{"compound": "Si substituting for Ru at the Σ9 (221)[1-10] symmetric tilt grain boundary in CsCl-type RuAl", "system": "substituting on the most open Ru site, one solute atom per 0.80 nm²", "method": "DFT-r2SCAN", "remark": "not checked against measurements; the solute relaxes over 1 Å off that site", "segregation energy from a substitutional site in bulk RuAl (negative if bound) [eV]": -0.29}